DFT-r2SCAN gives CaPd$_{2}$Ag$_{4}$ [I4/mmm, #139] a shear modulus of 29.6 GPa, a Young's modulus of 80.9 GPa, a Poisson ratio of 0.36, a density of 8.78 g/cm³, a hydrostatic bulk modulus of 99.6 GPa and a universal anisotropy index of 1.4.
DFT-r2SCAN gives Mg3Ga2Al [Ibam] a shear modulus of 30.9 GPa, a Young's modulus of 78.1 GPa, a Poisson ratio of 0.27, a density of 3.38 g/cm³, a hydrostatic bulk modulus of 55.1 GPa and a universal anisotropy index of 0.20.
DFT-r2SCAN gives ThCr2Si2-type BaRh$_{2}$As$_{2}$ a shear modulus of 41.4 GPa, a Young's modulus of 106 GPa, a Poisson ratio of 0.28, a density of 7.65 g/cm³, a hydrostatic bulk modulus of 81.2 GPa and a universal anisotropy index of 0.61.
DFT-r2SCAN predicts that TiCoPtZn [F-43m] has a shear modulus of 73.8 GPa, a Young's modulus of 195 GPa, a Poisson ratio of 0.32, a density of 11.1 g/cm³, a hydrostatic bulk modulus of 184 GPa and a universal anisotropy index of 1.5.
r²SCAN+rVV10 gives CaCuMnTe$_{3}$ [P2$_{1}$/m, #11] a shear modulus of 16.6 GPa, a Young's modulus of 43.8 GPa, a Poisson ratio of 0.32, a density of 5.89 g/cm³, a hydrostatic bulk modulus of 38.3 GPa and a universal anisotropy index of 1.5.
r²SCAN+rVV10 predicts that Hg$_{2}$CdS$_{3}$ [Cmc2$_{1}$, #36] has a shear modulus of 14.1 GPa, a Young's modulus of 39.3 GPa, a Poisson ratio of 0.39, a density of 6.64 g/cm³, a hydrostatic bulk modulus of 61.9 GPa and a universal anisotropy index of 0.28.
r²SCAN+rVV10 gives PdPt3In2Te6 [P-3m1] a shear modulus of 28.0 GPa, a Young's modulus of 72.7 GPa, a Poisson ratio of 0.30, a density of 9.50 g/cm³, a hydrostatic bulk modulus of 58.9 GPa and a universal anisotropy index of 1.5.
r²SCAN+rVV10 predicts that C$_{4}$H$_{8}$ClCuOS [P2$_{1}$/c, #14] has a shear modulus of 9.9 GPa, a Young's modulus of 24.9 GPa, a Poisson ratio of 0.26, a density of 2.13 g/cm³, a hydrostatic bulk modulus of 16.6 GPa and a universal anisotropy index of 1.5.
DFT-r2SCAN gives Ir$_{2}$SnSb [Pmc2$_{1}$, #26] a shear modulus of 63.2 GPa, a Young's modulus of 166 GPa, a Poisson ratio of 0.31, a density of 13.6 g/cm³, a hydrostatic bulk modulus of 134 GPa and a universal anisotropy index of 1.0.
DFT-r2SCAN predicts that CaYPdAg [F$\bar{4}$3m, #216] has a shear modulus of 26.2 GPa, a Young's modulus of 69.7 GPa, a Poisson ratio of 0.33, a density of 6.31 g/cm³, a hydrostatic bulk modulus of 68.2 GPa and a universal anisotropy index of 0.00.
DFT-r2SCAN gives Y$_{3}$Sc$_{2}$Sn$_{3}$ [P6$_{3}$/mcm, #193] a shear modulus of 51.5 GPa, a Young's modulus of 124 GPa, a Poisson ratio of 0.21, a density of 5.63 g/cm³, a hydrostatic bulk modulus of 70.0 GPa and a universal anisotropy index of 0.11.
DFT-r2SCAN gives CrRhAs$_{2}$ [Pmn2$_{1}$, #31] a shear modulus of 65.8 GPa, a Young's modulus of 169 GPa, a Poisson ratio of 0.28, a density of 8.02 g/cm³, a hydrostatic bulk modulus of 131 GPa and a universal anisotropy index of 0.24.
r²SCAN+U gives BaMnF$_{4}$ (barium manganese fluoride) [Cmc2$_{1}$, #36] a shear modulus of 23.6 GPa, a Young's modulus of 62.4 GPa, a Poisson ratio of 0.32, a density of 4.66 g/cm³, a hydrostatic bulk modulus of 53.5 GPa and a universal anisotropy index of 1.0. Measurements on it find a density of 4.634 g/cm³ (orthorhombic, single crystal, 298 K, X-ray lattice constants).
DFT-r2SCAN gives Mg$_{3}$In$_{4}$ [Cmmm, #65] a shear modulus of 19.0 GPa, a Young's modulus of 50.3 GPa, a Poisson ratio of 0.32, a density of 5.43 g/cm³, a hydrostatic bulk modulus of 46.4 GPa and a universal anisotropy index of 0.37.
DFT-r2SCAN predicts that tetragonal sodium alanate has a shear modulus of 14.7 GPa, a Young's modulus of 35.6 GPa, a Poisson ratio of 0.21, a density of 1.32 g/cm³, a hydrostatic bulk modulus of 20.4 GPa and a universal anisotropy index of 0.20. Experiment gives it a density of 1.28 g/cm³ (tetragonal).
DFT-r2SCAN gives D024 ThPd$_{3}$ a shear modulus of 53.0 GPa, a Young's modulus of 142 GPa, a Poisson ratio of 0.34, a density of 12.4 g/cm³, a hydrostatic bulk modulus of 149 GPa and a universal anisotropy index of 0.10.
DFT-r2SCAN predicts that CrNi$_{6}$Sn [P4/mmm, #123] has a shear modulus of 86.7 GPa, a Young's modulus of 226 GPa, a Poisson ratio of 0.30, a density of 9.25 g/cm³, a hydrostatic bulk modulus of 191 GPa and a universal anisotropy index of 0.79.
DFT-r2SCAN gives Nb$_{3}$AsP$_{6}$O$_{24}$ [R3, #146] a shear modulus of 33.3 GPa, a Young's modulus of 82.5 GPa, a Poisson ratio of 0.24, a density of 3.17 g/cm³, a hydrostatic bulk modulus of 52.0 GPa and a universal anisotropy index of 0.73.
DFT-r2SCAN gives Sc3Ir3Ge2Si [P-62m] a shear modulus of 104 GPa, a Young's modulus of 262 GPa, a Poisson ratio of 0.26, a density of 10.2 g/cm³, a hydrostatic bulk modulus of 179 GPa and a universal anisotropy index of 0.03.
DFT-r2SCAN gives La$_{3}$Zn$_{2}$Sb$_{3}$O$_{14}$ [R$\bar{3}$m, #166] a shear modulus of 81.7 GPa, a Young's modulus of 211 GPa, a Poisson ratio of 0.29, a density of 6.54 g/cm³, a hydrostatic bulk modulus of 166 GPa and a universal anisotropy index of 0.02.
r²SCAN+U gives MnTiF6 [R-3] a shear modulus of 21.3 GPa, a Young's modulus of 41.9 GPa, a Poisson ratio of -0.02, a density of 3.21 g/cm³, a hydrostatic bulk modulus of 9.6 GPa and a universal anisotropy index of 5.0. As measured, MnTiF6 (VF3 type, R-3c) has a density of 3.09 g/cm³ (powder, X-ray density).
DFT-r2SCAN predicts that Mo$_{3}$B [Cmcm, #63] has a shear modulus of 118 GPa, a Young's modulus of 312 GPa, a Poisson ratio of 0.32, a density of 9.43 g/cm³, a hydrostatic bulk modulus of 286 GPa and a universal anisotropy index of 0.27.
DFT-r2SCAN predicts that NiRh$_{5}$Pt$_{4}$ [P4/mmm, #123] has a shear modulus of 113 GPa, a Young's modulus of 296 GPa, a Poisson ratio of 0.31, a density of 15.9 g/cm³, a hydrostatic bulk modulus of 256 GPa and a universal anisotropy index of 0.32.
DFT-r2SCAN gives CsB$_{3}$H$_{8}$ (cesium octahydrotriborate) [Cmcm, #63] a shear modulus of 5.8 GPa, a Young's modulus of 14.7 GPa, a Poisson ratio of 0.27, a density of 2.06 g/cm³, a hydrostatic bulk modulus of 10.9 GPa and a universal anisotropy index of 2.2.
DFT-r2SCAN predicts that Dy$_{2}$Pd$_{2}$Cd [P4/mbm, #127] has a shear modulus of 31.6 GPa, a Young's modulus of 85.0 GPa, a Poisson ratio of 0.34, a density of 9.98 g/cm³, a hydrostatic bulk modulus of 90.4 GPa and a universal anisotropy index of 0.25.
DFT-r2SCAN predicts that Ta2Pt3Zn [P4/mmm] has a shear modulus of 107 GPa, a Young's modulus of 280 GPa, a Poisson ratio of 0.30, a density of 18.1 g/cm³, a hydrostatic bulk modulus of 236 GPa and a universal anisotropy index of 0.57.
DFT-r2SCAN predicts that Sc$_{4}$Ir$_{2}$Zn [R$\bar{3}$m, #166] has a shear modulus of 35.2 GPa, a Young's modulus of 96.0 GPa, a Poisson ratio of 0.36, a density of 7.87 g/cm³, a hydrostatic bulk modulus of 118 GPa and a universal anisotropy index of 0.55.
r²SCAN+rVV10 gives Y$_{8}$ZnTe$_{4}$S$_{3}$ [R$\bar{3}$m, #166] a shear modulus of 40.8 GPa, a Young's modulus of 103 GPa, a Poisson ratio of 0.27, a density of 5.66 g/cm³, a hydrostatic bulk modulus of 73.8 GPa and a universal anisotropy index of 1.4.
r²SCAN+U+rVV10 gives Co(AsF$_{6}$)$_{2}$ (cobalt(II) hexafluoroarsenate) [P$\bar{1}$, #2] a shear modulus of 18.9 GPa, a Young's modulus of 46.5 GPa, a Poisson ratio of 0.23, a density of 4.11 g/cm³, a hydrostatic bulk modulus of 27.3 GPa and a universal anisotropy index of 0.63.
r²SCAN+rVV10 predicts that Y5GeSe5 [C2/m] has a shear modulus of 44.2 GPa, a Young's modulus of 109 GPa, a Poisson ratio of 0.23, a density of 5.29 g/cm³, a hydrostatic bulk modulus of 66.8 GPa and a universal anisotropy index of 0.80.
r²SCAN+rVV10 predicts that CuGa$_{5}$Te$_{8}$ [P$\bar{4}$2m, #111] has a shear modulus of 22.9 GPa, a Young's modulus of 57.5 GPa, a Poisson ratio of 0.25, a density of 5.72 g/cm³, a hydrostatic bulk modulus of 39.0 GPa and a universal anisotropy index of 0.75.
DFT-r2SCAN gives Y$_{3}$Zn$_{2}$Ga$_{9}$ [Immm, #71] a shear modulus of 46.6 GPa, a Young's modulus of 117 GPa, a Poisson ratio of 0.26, a density of 6.61 g/cm³, a hydrostatic bulk modulus of 81.4 GPa and a universal anisotropy index of 0.15.